DFT results

## Ni3PtAu2Cu9 (space group Cm)
DFT-PBEsol results
average nearest-neighbor distance at the 12-coordinate Au site: 2.661 Å